Within PBE0-D3(BJ), the gas-phase reaction Hf(NMe2)3(NiPr2) → Hf(NHiPr)(NMe2)3 + propene is found to have a magnitude of the imaginary frequency at the transition state of 717 cm^-1, an internuclear distance of the partially broken C-H bond in the activated complex of 1.739 Å, an internuclear distance of the partially broken N-C bond in the activated complex of 1.548 Å and a R<sub>TS</sub>(N-H) for bond formation of 1.130 Å.